Calculated properties

orthorhombic Ca2TlPb5 (space group Pbam)
functional: r2SCAN+rVV10
mass per unit volume: 9.51 g/cm3
E_compound − E_competing phases: -2 meV atom⁻¹
cohesive energy (E_coh): 3.18 eV per atom
DOS at EF: 0.44 per eV per atom

In3O3(BO3) (space group Cm)
functional: DFT-r2SCAN
total magnetic moment per atom: 0.00 μ_B/atom

monoclinic Cu2VO5 (space group P21/c)
functional: r2SCAN+U
total magnetic moment per atom: 0.00 μ_B/atom

NaCl-type lutetium bismuthide
functional: HSE06 with spin-orbit coupling
Eg (HSE06+SOC): 0.00 eV
E_inv (HSE06, negative for inverted bands): -0.15 eV

tetragonal Ag2ZnSiTe4 (space group I-4)
functional: Boltzmann equation in r2SCAN
max/min LTC anisotropy at room temperature (DFT-r2SCAN + BTE): 1.06
lowest directional κL at room temperature (r2SCAN, phonon BTE): 1.21 W/(m·K)
mean fractional phonon linewidth ⟨Γ/ω⟩ at room temperature from r²SCAN: 3.8 %
direction-averaged lattice contribution to the thermal conductivity at room temperature from Boltzmann transport theory at the r2SCAN level: 1.26 W/(m·K)

Cd2MnTe3 (space group P3m1)
functional: DFT-HSE06
computed Eg: 2.01 eV

hexagonal YAlCO (space group P63mc)
functional: DFT-r2SCAN
enthalpy of formation: -1.85 eV per atom

orthorhombic Ga2AlN3 (space group Imm2)
functional: a thermal average over PBEsol's bands (fitted to HSE06's, with spin-orbit coupling)
remark: not converged
m*h,cond (HSE06 bands): 1.444 m0

orthorhombic Sc6MgNi2 (space group Immm)
functional: DFT-r2SCAN
mass per unit volume: 3.67 g/cm3
E_compound − E_competing phases: 26 meV atom⁻¹
cohesive energy (E_coh): 4.12 eV per atom
DOS at EF: 1.23 per eV per atom

monoclinic Na4Ca2MgGe2N6 (space group C2/m)
functional: DFT-r2SCAN
modulus of rigidity (G): 53 GPa
Young's modulus (Y): 133 GPa

tetragonal V8Sn (space group I4/mmm)
functional: anisotropic Eliashberg theory in r2SCAN
r2SCAN superconducting critical temperature from the anisotropic Eliashberg equations: 13.7 K

AlS (space group R3m)
functional: HSE06+D3
computed Eg: 2.08 eV

cubic La3SCl3 (space group Pm-3m)
functional: r2SCAN+rVV10
mass per unit volume: 4.74 g/cm3
E_compound − E_competing phases: 75 meV atom⁻¹
cohesive energy (E_coh): 5.09 eV per atom
DOS at EF: 0.58 per eV per atom

rhombohedral Y3InO6(12-32) surface (space group R-3)
functional: DFT-r2SCAN
surface formation energy: 1.47 J/m²

tetragonal Sc3GeN (space group P4/mbm)
functional: DFT-PBEsol
mass per unit volume: 4.58 g/cm3
E_compound − E_competing phases: 43 meV atom⁻¹
DOS at EF: 0.75 per eV per atom

SrTi2O5 (space group C2), (100) surface
functional: DFT-r2SCAN
surface formation energy: 0.91 J/m²